DFT results

formula	case	theory	remark	Arrhenius activation energy of molecular desorption at 250 °C [eV]	base-10 logarithm of the Arrhenius A factor for non-dissociative desorption in s⁻¹ at 250 °C	decadic logarithm of the molecular desorption rate constant in s⁻¹ at 150 °C	decadic logarithm of the molecular desorption rate constant in s⁻¹ at 250 °C	decadic logarithm of the molecular desorption rate constant in s⁻¹ at 350 °C	decadic logarithm of the molecular desorption rate constant in s⁻¹ at 450 °C
a-HfO$_{2}$ with a surface OH coverage of 6.7 per nm²	SiH3Cl adsorbed, simulation cell cross-section 1.19 nm²	transition-state theory on r²SCAN+rVV10	not checked against measurements; one patch of a glass that a learned potential made	0.58	17.1	10.2	11.5	12.4	13.0